| Formula | Space group | Case | Method | Remark | Result |
|---|---|---|---|---|---|
| Ti<sub>3</sub>CoAl<sub>8</sub> | #10 | - | EV93 | - | DOS within ~0.4 eV of E<sub>F</sub> 0.489 states/eV per atom |
| Y<sub>2</sub>BiO<sub>2</sub> | #139 | - | HSE06 hybrid DFT | - | DOS within ~0.4 eV of E<sub>F</sub> 0.109 states/eV per atom |
| hcp Ru | - | - | MS-B86bl | - | DOS within ~0.2 eV of E<sub>F</sub> 0.773 states/eV per atom; Fermi velocity averaged over the Fermi surface 6.650 10⁵ m/s |
| Ti<sub>4</sub>Ni<sub>4</sub>Ge<sub>3</sub>Si | #6 | Fe replacing Ni (site 1 of 4), 1 in 8 | r2SCAN meta-GGA | - | DOS within ~0.4 eV of E<sub>F</sub> 0.540 states/eV per atom; spin polarization near E<sub>F</sub> -12.18 %; total magnetic moment per cell 1.796 μ_B; maximum spin magnetic moment on a single atom 2.249 μ_B |
| Ge6Si5C | Pmm2 | In substituting for Si (site 2 of 5), 1 in 20 | r2SCAN meta-GGA | - | DOS within ~0.4 eV of E<sub>F</sub> 0.091 states/eV per atom |
| Hf<sub>3</sub>Zr<sub>5</sub>N<sub>8</sub> | #2 | O replacing N (site 2 of 4), 1 in 16 | HSE06 hybrid DFT | - | DOS within ~0.4 eV of E<sub>F</sub> 0.264 states/eV per atom |
| BaSr5O6 | C2/m | (010) surface, 16.5 Å film | HSE06 hybrid DFT | - | computed band gap 2.70 eV |
| V3Fe | P4/mmm | - | DFT (PBEsol) | doubtful: the average over energy may be far from the value at the Fermi level itself, and can even change the other way | DOS within ~0.4 eV of E<sub>F</sub> 0.830 states/eV per atom |